With HSE06 on r2SCAN geometries, we obtain for a Ga atom (bonded to 4 O; 3.82 Å from the defect) at interstitial H (charge +1; as a hydroxyl; nearest metals Ga at 2.4 Å, Ga at 2.4 Å, Zn at 2.5 Å, Zn at 2.6 Å and Zn at 2.9 Å) in amorphous Ga-Zn oxide (Ga:Zn = 1:1) (remark: such values missed their lab check; a learned potential made the glass) a quadrupole coupling C_Q of ⁷¹Ga of 23.4 MHz.

With HSE06 (partly with r2SCAN force constants) + T-matrix and Boltzmann transport, we obtain for Hf on In's site in ZnInGaO4 (space group R3m) (ordered model, charge +1, no free-carrier scattering, 1e20 defects/cm³) (remark: the same calculation in r2SCAN missed its lab check on dopants that give free carriers; the defect's scattering is probably a little low; the real, disordered material conducts heat much less well) a mean phonon-defect scattering rate (0.5 THz) of 0.0087 ns⁻¹, a mean phonon-defect scattering rate (1.5 THz) of 37 ns⁻¹ and a mean phonon-defect scattering rate (2 THz) of 2.8 ns⁻¹.

With HSE06 ΔSCF on r2SCAN+rVV10 geometries, we obtain for a C atom (in C2H5Zn; bonded to 2 H, C and Zn) of the adsorbed product of the step O-H* + ZnEt2 → O-ZnEt* + C2H6 on β-Si3N4(0001) surface with 6.0 OH and 6.0 NH groups per nm² (coverage 0.67 per nm²) (remark: its lab check passed, but had no case like this; the surface is metastable, as it has a lower form; the product may have lower forms) a core-level C 1s binding energy (from the vacuum level of the adsorbate-free surface, calibrated to one measured line) of 289.64 eV.

With r²SCAN, we obtain for Be on Si's site next to Sc on Si's site in 4H-SiC (space group P63mc) (4H polytype, charge -1, on the Si site with 4 C at 1.88 to 1.89 Å) (remark: such values missed their lab check; HSE06 may give another structure) an initial-state Si 2p binding-energy shift from the perfect crystal (one atom 4.0 Å from the defect's centre) of -0.57 eV.

Calculations on a Hf atom (bonded to 7 O at 1.96 to 2.43 Å; 1.9 Å from the defect's centre; 4.8 Å into the amorphous HfO2 from the interface) at an O vacancy (charge +2; 3.7 Å into the amorphous HfO2 from the interface) in a stack of amorphous HfO2 on amorphous InGaZn4O7 with HSE06 ΔSCF (remark: atoms' shifts narrowly missed their lab check; one small model of the interface; includes a wider rearrangement of the stack; atoms move off their sites; the defect has rebonded away from its first site; the frozen core made Hf's shifts 21% too large in test molecules) yield a core-level Hf 4f binding-energy shift (relative to the same atom without the defect) of 0.48 eV.

With harmonic transition-state theory on RPBE//rev-vdW-DF2, we obtain for the reaction Al(iPr-amd)I* → AlI* + iPr-amd* on Al-terminated NiAl(100) (iPr-amd: N,N'-diisopropylacetamidinate) (remark: DFT didn't follow the whole path) a log10 of the forward rate constant in s⁻¹ (200 °C) of 4.3, a log10 of the forward rate constant in s⁻¹ (300 °C) of 5.8, a log10 of the forward rate constant in s⁻¹ (400 °C) of 6.9 and a log10 of the backward rate constant in s⁻¹ (300 °C, per site at unit coverages) of -5.7.

With r2SCAN with a full core hole, we obtain for an O atom (neighbours In at 2.12 Å (which has 6 O), In at 2.15 Å (6 O), In at 2.21 Å (6 O)) in amorphous In2O3 (defect-free, quenched sample 5, 1 eV broadening, energy scale calibrated to ZnO's measured peak) (remark: such values missed their lab check; a learned potential made the glass) an onset of the O K-edge absorption (where the cross-section reaches 0.25 Mb) of 531.40 eV, a centroid of the O K-edge absorption (over 528 to 548 eV) of 537.84 eV, a peak energy of the O K-edge absorption (1st of 2 peaks) of 533.3 eV and a peak energy of the O K-edge absorption (2nd of 2 peaks) of 537.4 eV.

With r2SCAN-D4/SMD//B3LYP-D4, we obtain for the aqueous cleavage of the Ge-Ge bond of Ge(OH)2F-GeH3 (a cluster model of germanium) by OH⁻ (3 further explicit waters, etchant at 1 mol/L, associative path) (remark: this method missed its lab check) a Gibbs energy of the reactant complex relative to the separated reactants (25 °C) of -8.6 kJ/mol, a Gibbs energy of the first transition state relative to the separated reactants (Ge-O forms and 2 H transfers, 25 °C) of 10.4 kJ/mol, a Gibbs energy of the first intermediate relative to the separated reactants (adduct, 25 °C) of -20.0 kJ/mol, a Gibbs energy of the second transition state relative to the separated reactants (Ge-Ge breaks, 25 °C) of 67.9 kJ/mol, a Gibbs energy of the second intermediate relative to the separated reactants (with the bond broken and a new group on the center, 25 °C) of 57.2 kJ/mol and a Gibbs energy of the third transition state relative to the separated reactants (Ge-O forms, 25 °C) of 61.3 kJ/mol.

Calculations on an O vacancy near the a-Al2O3/SnO(001) interface (7.6 Å into the SnO from interface 1, total charge 0, reaction: the O vacancy + H2 → 2 H on its cations) with RPBE + transition-state theory with a kT/h prefactor (remark: one path at one site in one model; not checked against measurements) yield a log10 of the zero-point-corrected forward rate per second (at 125 °C) of 10.4, a log10 of the zero-point-corrected forward rate per second (at 400 °C) of 11.6, a log10 of the zero-point-corrected reverse rate per second (at 125 °C) of 1.4 and a log10 of the zero-point-corrected reverse rate per second (at 400 °C) of 6.3.

With DD-PBE0, we obtain for one added water molecule (whole or as two hydroxyls) in amorphous In-Ga oxide (In:Ga = 2:1) (remark: a learned potential made the glass; not checked against measurements, and a related check on crystals missed) a standard deviation over sites beside voids of the energy as two hydroxyls less that as the whole molecule of 0.39 eV.

Calculations on the reaction N2H4* → NH2NH* + H* on Ir(211) precovered with 9.1 NH per nm² (1.09 nm² cell) with r2SCAN+rVV10//rev-vdW-DF2 (remark: not checked against measurements; the layer rearranges into a higher form than its reference, and a lower one may exist) yield a reaction energy (each species adsorbed separately) of 0.31 eV.

With r²SCAN, we obtain for a Ga atom (bonded to 4 O; 3.05 Å from the defect) at an O vacancy with one H 2.5 Å away (charge +1; as H on metal; the missing O was bonded to 3 Ga; the metals nearest to the vacant site are Ga at 1.8 Å, Ga at 2.2 Å, Ga at 2.3 Å, Zn at 2.8 Å and Ga at 3.1 Å) in amorphous In-Ga-Zn oxide (In:Ga:Zn = 1:4:1) (remark: such values missed their lab check; a learned potential made the glass) a quadrupole coupling C_Q of ⁷¹Ga of -14.2 MHz and a field-gradient asymmetry η of 0.26.

With HSE06 ΔSCF on r2SCAN geometries, we obtain for Zn on Ti's site in anatase TiO2 (space group I41/amd) (charge 0, atom: O with 1 O at 1.52 Å and 2 Ti at 1.95 to 1.99 Å, 2.6 Å from the defect) (remark: such values missed their lab check; metastable, as the same atoms form a lower defect) a core-level O 1s binding-energy shift (relative to the perfect crystal) of 2.67 eV.

Calculations on an isolated C atom adsorbed on the basal plane of single-layer 1T-SnS2 with GGA-PBEsol (remark: the same calculation in r2SCAN+rVV10 missed its lab check on barriers; the adatom is metastable, as it's lower once it enters or rearranges the surface; it may sink or react before it hops) yield a hopping diffusion barrier in the easiest direction of 1.734 eV.

With HISS, we obtain for interstitial H near the interface of SiO2 on GaN(1-100) (2.9 Å into the amorphous SiO2 from interface 2, bonded to 1 O at charge +1, bonded to 2 Ga at charge -1) (remark: one site in one model; its depth differs with its charge; the same calculation in HSE06 missed its lab check) an effective correlation energy U (charge 0) of -2.39 eV.

With binary-encounter-Bethe (BEB) theory on G0W0 levels//ωB97X-D3(BJ), we obtain for gaseous Si(iPr)Cl2 (name: dichloro(isopropyl)silicon) (remark: not checked against measurements) an electron-impact ionization rate coefficient (Maxwellian electrons, kT = 2 eV) of 4.4e-16 m³/s, an electron-impact ionization rate coefficient (Maxwellian electrons, kT = 3 eV) of 3.7e-15 m³/s, an electron-impact ionization rate coefficient (Maxwellian electrons, kT = 5 eV) of 2.5e-14 m³/s and an electron-impact ionization rate coefficient (Maxwellian electrons, kT = 10 eV) of 1.3e-13 m³/s.

Calculations on InGaZnO4 (R3m) with Br on 6.25% of the O sites (3.1×10²¹ cm⁻³) (crystal with Ga and Zn in separate layers, periodic array of neutral dopants, site beside 1 Ga and 3 Zn, at the undoped r2SCAN lattice, site symmetry 3m, no spin-orbit coupling) with r²SCAN (remark: not checked against measurements; the structure may be peculiar to so small a cell) yield a Fermi level above the conduction band edge (undoped host with as many electrons in rigid bands) of 1.979 eV and a density of states at the Fermi level (undoped host with as many electrons in rigid bands) of 3.4e+21 per eV per cm³.

With r²SCAN, we obtain for N on the O site paired with H in an interstitial position in cubic scandium(III) oxide (space group Ia-3) (charge 0) a Bader charge of O (one atom 3.1 Å from the defect's centre) of -1.38 e, a Bader charge of O (mean over 2 atoms 3.2 Å from the defect's centre) of -1.38 e, a Bader charge of Sc (mean over 2 atoms 3.3 Å from the defect's centre) of 2.08 e, a Bader charge of Sc (one atom 3.4 Å from the defect's centre) of 2.07 e, a Bader charge of Sc (one atom 4.5 Å from the defect's centre) of 2.07 e and a Bader charge of Sc (one atom 5.0 Å from the defect's centre) of 2.08 e.

Calculations on substitutional Bi paired with substitutional P in Ge (germanium) (at the measured lattice, charge +1, spin 1/2, about Cs symmetry, nucleus: Ge with 4 Ge at 2.44 to 2.45 Å, 5.95 Å from the atom with the most spin, mean of 2 alike) with PBEsol on HSE06 geometries (remark: this charge is never the stable one; the isotropic part lacks core polarization) yield an isotropic ⁷³Ge hyperfine coupling a of -15.4 MHz and an axial ⁷³Ge hyperfine coupling b (A∥ = a + 2b) of -0.30 MHz.

With LAK on r2SCAN geometries, we obtain for an In atom (bonded to 5 O; 3.44 Å from the defect) at interstitial H (charge -1; as a hydroxyl; nearest metals Ga at 2.3 Å, Ga at 2.5 Å, In at 2.5 Å, In at 3.2 Å and In at 3.2 Å) in non-crystalline In-Ga oxide of metal composition In:Ga = 1:1 (remark: such values missed their lab check, which had only other elements; a learned potential made the glass; metals trap two of the electrons, and in HSE06 such forms are almost never as stable as charge +1; includes a lasting rearrangement of the glass) a quadrupole coupling C_Q of ¹¹⁵In of 197 MHz.

Calculations on an O atom (bonded to 3 In; to 3 In and 1 Zn without the defect; 3.72 Å from the defect) at an O vacancy (charge +2; the missing O was bonded to 3 In; nearest metals In at 2.3 Å, In at 2.3 Å, In at 2.4 Å, Zn at 3.1 Å and In at 3.6 Å) in non-crystalline In-Zn oxide of metal composition In:Zn = 2:1 with r²SCAN (remark: such values missed their lab check; a learned potential made the glass) yield a quadrupole coupling C_Q of ¹⁷O of 5.14 MHz and a field-gradient asymmetry η of 0.12.

With RPBE//rev-vdW-DF2, we obtain for *CH3CH(CH3)OH → *CH3CH(CH2)OH + *H on CH2CHCH2*-precovered Ru(0001), 2.9 CH2CHCH2* nm⁻² (1.02 nm² cell) (remark: any barrier to entering the layer is left out) an energy of the transition state relative to the gas-phase reactant of 1.73 eV.

Calculations on Mo5Si3 (pentamolybdenum trisilicide) (space group I4/mcm) (W5Si3-type structure, in shear on (010) along [001], other stresses relaxed) with r²SCAN yield a volume change (at 1.4% shear strain) of 0.0 %, a volume change (at 3.5% shear strain) of 0.1 %, a volume change (at 7% shear strain) of 0.2 %, a volume change (at 10.5% shear strain) of 0.5 %, a volume change (at 14% shear strain) of 0.8 % and a volume change (at 17.5% shear strain) of 1.2 %.

Calculations on the transition state of the gas-phase protolysis TaH3Cp2 + CH3OH → TaH3(CH3O)Cp + CpH (singlet path) with ωB97X-D3(BJ) yield a magnitude of the imaginary frequency of 1048 cm-1 and a total Hirshfeld charge on the first reactant's atoms of -0.04 e.